DFT results

HSE06 gives a Ga-for-In substitution neighboring an O interstitial in bixbyite indium(III) oxide (charge +1, spin 1/2, on the In site with 6 O at a mean 2.19 Å, about C1 symmetry, nucleus: O with 1 O at 1.32 Å, 1 Ga at 2.01 Å and 1 In at 2.43 Å, part of the defect and with the most spin) a ¹⁷O A_iso of -49.8 MHz, a ¹⁷O dipolar hyperfine coupling T (A∥ = a_iso + 2T) of -99.7 MHz, an eQV_zz/h at the ¹⁷O nucleus of 14.5 MHz, an asymmetry parameter of the electric-field-gradient (EFG) tensor of 0.87, an integrated spin magnetization in the atom's Voronoi volume of 0.562 electrons and a s-orbital spin population in the atom's PAW sphere of 0.010 electrons.

PBEsol on r2SCAN geometries predicts that vacancy-mediated Pd diffusion in ruthenium monosilicide [Pm3̄m] (substitutional on the Si site, paired with V_Si) (remark: not checked against measurements; activation energies built on it missed their lab check) has a migration barrier in all three dimensions of 3.20 eV and a peak energy of the highest impurity–vacancy exchange step, measured from the most strongly bound impurity–vacancy pair of 3.21 eV.

PBEsol predicts that diffusion of the interstitial N along the coincidence interface of tetragonal WSi2(110) with N-terminated TiN(111) (4:9 lattice match, 0.2° rotation, strains of 1.2% and 0.4% in TiN) (remark: the same calculation in r2SCAN missed its lab check; an idealized interface; some host atoms leave their sites in the lowest form) has an activation energy for migration along [1̄11] of 1.69 eV, an in-plane migration barrier perpendicular to [1̄11] of 1.96 eV, a lowest-direction migration energy relative to bulk of 0.84 eV and a migration barrier in the easiest direction minus the bulk's, plus the segregation energy of -2.50 eV.

r2SCAN+rVV10 predicts that a vacuum-separated HfO₂ (1̄11) slab containing 5 cation layers and constructed from the monoclinic structure (space group P21/c) (1 HF adsorbed on each surface per 44 Å² cell) (remark: not checked against measurements) has a distance between cation planes 1 and 2, counting inward from the surface (average of top and bottom faces) of 3.118 angstrom and a distance between cation planes 2 and 3, counting inward from the surface (average of top and bottom faces) of 3.135 angstrom.

BEEF-vdW on rev-vdW-DF2 geometries gives an ordered monolayer of the phosphonic acid C12H24F3O3P (R-PO(OH)2 → RPO3H* + ½ H2, R = 12,12,12-trifluorododecyl) on bare (110)-oriented NiAl surface (3.46 molecules/nm², 2 per cell) (remark: this kind of calculation missed its lab check; such changes were mostly too negative) a ΔΦ of -0.48 eV.

r2SCAN+rVV10//rev-vdW-DF2 predicts that SiClCH₃* dissociation to SiCH₃* and Cl* on C54-phase TiSi₂(131) with mixed Si/Ti termination (indexed with a < b < c) (remark: not checked against measurements) has a reaction energy for separately adsorbed reactants and products of -1.12 eV.

r2SCAN gives the H interstitial in cubic calcium fluoride (charge +1, D2h symmetry, local vibrational mode: the 2nd highest of 3, a bend or wag of H across its bonds to F and F) a fraction of the mode's kinetic energy localized on the defect's H atom of 0.99 and a vibration angle of the defect's H atom from a ⟨110⟩ direction of 2 degrees.

r2SCAN+rVV10 predicts that the reaction Al-O + CH3OH → Al-OCH3 + H-O of one molecule with one Al-O bond in amorphous LaAlO3 (lowest found in a search over such bonds) (remark: this method missed its lab check on reaction energies; a learned potential made the glass; the search is unsure in glasses with a metal; the attacked bond doesn't fully break) has a reaction energy ΔE referenced to the isolated molecule and the bare glass, negative if favorable of -0.63 eV.

PBEsol gives a single Ti atom adsorbed at a close-packed step of Rh(100) (remark: the same calculation in r2SCAN+rVV10 missed its lab check on metal adatoms) an adatom adsorption energy at the lower step edge, referenced to the isolated atom (negative if bound) of -8.029 eV.

HISS predicts that the As-for-Si substitution in the near-interface region of SiO₂ on polar-oriented 4H-SiC (2.5 Å into the amorphous SiO2 from interface 2, the C face, (000-1), of 4H-SiC against SiO2, at a site bonded to 1 C + 3 O) (remark: one site in one model; shallow levels aren't counted; its depth differs with its charge) has an equilibrium defect charge at E_F − E_V = 0, referenced to the 4H-SiC valence band of 1 e and a stable charge state at the CBM of 4H-SiC of -1 e.

PBEsol on HSE06 geometries predicts that Si on the C site neighboring a Ti-for-Si substitution in 4H-silicon carbide (4H polytype, charge +1, spin 1/2, on the quasi-cubic site of C and the quasi-cubic site of Si, about C3v symmetry, nucleus: Si with 3 Si at 2.19 to 2.20 Å and 1 Ti at 2.49 Å, part of the defect and with the most spin) has an integrated spin magnetization in the atom's Voronoi volume of 0.292 electrons.

ωB97M-V/SMD//B3LYP-D4 gives breaking of the Ti–O bond in the TiO₂ model compound Ti(OH)₃-OTi(OH)₃ by ethanoic acid under aqueous conditions (1 M etchant, 3 more waters treated explicitly, bond from the metal to the incoming group forms first) (remark: this method missed its lab check; no saddle was found, so a constrained structure stands in for it; includes the metal's uptake of water; the metal may hold too few waters; forms with a further bridge, which can be much lower, were left out) an electronic energy of the titanium–oxygen bond cleavage transition state (TS3) referenced to the infinitely separated reactants of -66.7 kJ/mol.

LAK on r2SCAN geometries gives the O atom (of those within 4 Å) whose 1s level changes most at an O vacancy (charge 0) in gallium zinc oxide (amorphous, 1 Ga per 5 Zn) (remark: such values missed their lab check; a learned potential made the glass; some sites include a lasting rearrangement of the glass) a mean abs(C_Q) of ¹⁷O over 28 sites of 3.22 MHz, a ¹⁷O C_Q magnitude (min of 28 sites) of 1.61 MHz, an upper end of the range of ¹⁷O C_Q magnitudes across 28 sites of 5.10 MHz, a 1σ dispersion in the magnitude of C_Q (e²qQ/h) for ¹⁷O over 28 sites of 0.89 MHz, a mean magnitude of the ¹⁷O quadrupolar coupling constant C_Q over the 8 sites coordinated by 1 Ga and 2 Zn of 3.95 MHz and a mean magnitude of the ¹⁷O quadrupolar coupling constant C_Q over the 6 sites coordinated by 1 Ga and 3 Zn of 2.88 MHz.

HSE06-D3(BJ)//r2SCAN+rVV10 with a ωB97M-V cluster correction predicts that the etch step (*O)SiF3 + HCl(g) → *OH + SiClF3(g) (HCl breaking the last Si-O back bond; once the site has reacted with 2 HF) on α-quartz SiO₂(101̄0) with 7.6 vicinal silanols per 100 Å² (cell area 1.31 nm²) (remark: r2SCAN+rVV10 missed its lab check on barriers; a higher saddle may lie on the way) has a ΔE‡ relative to the adsorbed reactants of 1.42 eV, an E_TS (relative to separated reactants) of 1.03 eV and a reverse activation barrier with respect to the adsorbed final state of 1.01 eV.

LC-ωPBE predicts that oxygen vacancy near the a-Al₂O₃/a-SiO₂ interface (0.9 Å into the amorphous SiO2 from interface 1, total charge 0, reaction: Si-Si + a free H atom → Si• + H-Si, or a bridge of H) (remark: one path at one site in one model; not checked against measurements) has an E_TS − E(neutral site) − E(free H atom) of 0.13 eV and a final-state total energy relative to the neutral site and atomic H in vacuum of -0.21 eV.

RPBE predicts that N diffusion along the Σ7 (21-30)[0001] symmetric tilt grain boundary in hcp Ru (remark: the same calculation in r2SCAN missed its lab check) has an energy of substitutional N relative to the lowest-energy N configuration there of 0.76 eV and a ΔE(N_i) relative to the most stable N state there of 0.00 eV.

optB88-vdW on rev-vdW-DF2 geometries gives an ordered monolayer of the alcohol C4H10O (R-OH → RO* + H*, R = butyl, H* on a surface anion) on bare rutile TiO2(110) (remark: this kind of calculation missed its lab check; sensitive to the slab's thickness; at one density or more, not every molecule is bonded to the surface; at one density or more, protons moved, so the layer isn't quite the equation's product) a packing density with the lowest energy per molecule among 2.61, 3.49 and 5.23 of 3.49 molecules/nm².

r2SCAN predicts that an As dangling bond backed by two Ga and one As, near the Al₂O₃/As-terminated GaAs(001) interface (1.6 Å into the GaAs from interface 2, the lower As-terminated (001) face of GaAs against Al2O3, total charge 0, reaction: As• + NH3 → As-NH2 + H) (remark: one path at one site in one model; the released atom ends up bonded, not free; an end point may not be fully relaxed; the bonds that change differ from those named; more than one step, with one saddle converged; the path dips below its start; the reactants have a lower arrangement; only H's modes are counted; not checked against measurements) has a vibrational zero-point term in the forward activation barrier for ¹H of -0.198 eV, a zero-point energy of the transition state minus that of the reactant state, with deuterium of -0.140 eV, a zero-point vibrational energy correction to the reverse activation barrier, ordinary hydrogen (¹H) of -0.073 eV, a zero-point vibrational energy correction to the reverse activation barrier, deuterium isotope of -0.052 eV, a reaction-energy shift from zero-point motion for ¹H of -0.125 eV and a zero-point energy contribution to ΔE of reaction, with deuterium of -0.088 eV.

PBEsol in Quantum ESPRESSO on r2SCAN+rVV10 geometries gives a shorted MIM capacitor with a wurtzite GaN(0001) dielectric and Rh(111) electrodes (monodomain ferroelectric 8 cation layers thick, fcc Rh constrained to its in-plane lattice, abrupt interfaces) (remark: not checked against measurements) an out-of-plane E-field in the film (negative if depolarizing) of 0.9 MV/cm.

ωB97X-D3(BJ) predicts that the reactant complex of the gas-phase abstraction Pt(CH3)3Cp + NH2 → Pt(CH2)(CH3)2Cp + NH3 (spin multiplicity 2) has a ΔS with respect to the free reactants at 298 K and 1 bar of -114.6 J/(mol K), a Hirshfeld group charge Q of the atoms originating from the first reactant of 0.01 e and a net spin population on the first reactant fragment of 0.01.

optB86b-vdW gives a SnSSe/SnSe₂ van der Waals bilayer sliding from AbC AcB to AbC BaC stacking, upper SnSSe layer with Se facing SnSe₂, S facing vacuum and Sn in between (stacking written from the bottom layer up, anion sites capitalized, lattice mismatch fully accommodated by strain) (remark: not checked against measurements) a lattice constant a of 3.789 angstrom, a change in the potential step ΔV = V(vacuum above) − V(vacuum below) of -41.2 mV and a switchable 2D polarisation (half the magnitude of the change in vertical dipole per unit area) of 0.182 pC/m.

r2SCAN on HSE06 geometries predicts that Si on Ga's site next to a vacancy of Ga in zinc-blende GaP [F-43m] (charge +1, spin 3/2, about Cs symmetry, nucleus: P with 4 Ga at 2.36 to 2.37 Å, 3.79 Å from the atom with the most spin) (remark: the ground state is unsure; the isotropic part lacks core polarization) has an isotropic component of the phosphorus-31 hyperfine tensor of 15.7 MHz and a ³¹P dipolar HFC A_dip (A∥ = A_iso + 2A_dip) of 6.63 MHz.

r2SCAN predicts that an O vacancy with added SH near the interface of amorphous Al2O3 on amorphous InGaZnO4 (0.6 Å into the amorphous Al2O3 from interface 1) (remark: one site in one model; shallow levels aren't counted; the passivant doesn't stay bonded at the defect; the defect moves or rebonds away from this site; includes a wider rearrangement of the stack; a more oxidized form may be more stable; its depth differs with its charge) has a q(E_F = E_VBM), a-InGaZnO₄ of 5 e.

r2SCAN predicts that one oxygen atom introduced into the amorphous Ru₄₆W₂₈N₂₆ structure (single-cell value, strongest binding site, W neighbor distances 2.08/2.09/2.12/2.29 Å, w/o ZPE) (remark: not checked against measurements; a most stable site has a host atom moved to another place, and a lower one may have been missed; a learned potential made the glass) has an E_sol (most stable site, per atom, vs. triplet O₂ gas) of -2.16 eV.

LDA predicts that polar orthorhombic (Pca21) Hf0.5Zr0.5O2 with Mg on 3.12% of the cation sites and Ta on 6.25% of the cation sites (stress-free, one quasi-random Zr15Hf14Ta2MgO64 cell, uniform polarization reversal through the tetragonal structure) (remark: not checked against measurements) has a polarization switching barrier of 53.5 meV per formula unit, an energy offset of the reversed-polarization state from the starting state, without dopant migration of -1.0 meV per formula unit and a ferroelectric polarization P_s along c, half of the total reversal 2P_s of 56.7 μC/cm².

r2SCAN on PBEsol geometries gives randomly distributed F_N substitutional defects in zirconium mononitride [Fm3̄m] (12.0 defects per 100 lattice sites, i.e. 24% of the N sublattice) (remark: many defects may have changed form on relaxing) a Fermi-level DOS per atom of 0.35 states/(eV atom).

rev-vdW-DF2 with spin-orbit coupling predicts that a 4-layer stack of GaSe in AbbA BccB CbbC BaaB stacking (sites lettered from the bottom, anions in capitals) (remark: not checked against measurements) has an atom-averaged electrostatic potential of layer 2 minus that of layer 1 (counting from the bottom) of -13.0 mV, an atom-averaged electrostatic potential of layer 3 minus that of layer 2 (counting from the bottom) of 1.6 mV and an atom-averaged electrostatic potential of layer 4 minus that of layer 3 (counting from the bottom) of -37.8 mV.

r2SCAN predicts that Ta migration by the vacancy mechanism in W2C [P-31m] (on W's site, paired with a vacancy of W, rich limits set by the pure elements or spontaneous vacancies, ignoring other compounds) (remark: this method missed its lab check; diffusion in real samples may be far faster) has a diffusion activation energy at the equilibrium vacancy concentration under W-rich conditions of 4.44 eV and a diffusion activation energy at the equilibrium vacancy concentration under C-rich conditions of 4.40 eV.

B3LYP-D4/C-PCM predicts that the second intermediate in the aqueous cleavage of the Ge-O bond of Ge(OH)3-OGe(OH)3 (a cluster model of GeO2) by water (6 further explicit waters, in pure water, associative path; at this point: adduct) has a r(Ge–O_leaving) of 1.932 angstrom.

PBEsol predicts that m-Hf₀.₅Zr₀.₅O₂ (space group P21/c) with substitutional Sc at 3.12% of cation sites and F at 1.56% of anion sites (fully relaxed, single Zr₁₆Hf₁₅ScO₆₃F SQS) (remark: not checked against measurements) has an ε_∞ (mean) of 5.09.

r2SCAN+rVV10 gives the antipolar Pbca phase of HfO₂ with 6.25% Ce substitution on the cation sublattice (film constrained in plane to the (001) net of the polar phase, biaxially strained by +1%, own lowest-energy orientation, alloy modeled by one Hf₃₀Ce₂O₆₄ SQS) (remark: not checked against measurements) a theoretical energy band gap (counting any defect levels) of 2.5 eV.

HISS gives a single Cl-for-O substitution in an amorphous InGaZnO₄ model obtained by cooling at 270 K ps⁻¹ (at an O position whose bonds measured 1.87 and 1.98 Å to Zn and 2.08 and 2.22 Å to In before the defect was created) (remark: a learned potential made the glass; not checked against measurements; one site in one model; includes a lasting rearrangement of the glass) a Fermi level, counted upwards from the conduction band minimum, at which the ion takes two electrons and parts into a neutral O vacancy and a distant ion (charge +1) of 0.21 eV.